First-principles data

compound, theory, result
Fm-3m Cs2SnCl6(111) on Fm-3m Cs2TeCl6(111), r2SCAN+rVV10 with HSE06 band edges, ΔE_v (Cs2SnCl6 relative to Cs2TeCl6) -1.30 eV; ΔE_c (Cs2SnCl6 relative to Cs2TeCl6) -0.574 eV
LaAlO3(11-20) (R-3c) on top of InP(110) (F-43m), r2SCAN+rVV10 with HSE06 band edges, ΔE_v (LaAlO3 relative to InP) -2.61 eV; ΔE_c (LaAlO3 relative to InP) 1.25 eV